DFT results

With GGA-PBEsol, we obtain for intermetallic Ra₅ThAu₂Hg₂ (P4/mmm, no. 123) a bulk modulus of 25 GPa.
Calculations on TlBiNiMnO₆ (Pc, no. 7) with r²SCAN+U yield a bulk modulus of 177 GPa.
Calculations on the silver indium phosphide Ag₁₀In₆P₇ (P4̄m2, no. 115) with r²SCAN yield a bulk modulus of 75 GPa.
With r²SCAN+rVV10, we obtain for Na9RhSi6O18 (R3c) a bulk modulus of 101 GPa.
Calculations on the potassium copper magnesium fluoride K₃Cu₂MgF₉ (P4/nbm, no. 125) with r²SCAN yield a bulk modulus of 71 GPa.
With r²SCAN, we obtain for the titanium molybdenum silicide Ti₂MoSi (Ama2, no. 40) a bulk modulus of 174 GPa.
With r²SCAN+U, we obtain for the magnesium manganese oxide MgMnO₂ (R3̄m, no. 166) a bulk modulus of 163 GPa.
With GGA-PBEsol, we obtain for Mg2HfTiN4 (R-3m) a bulk modulus of 200 GPa.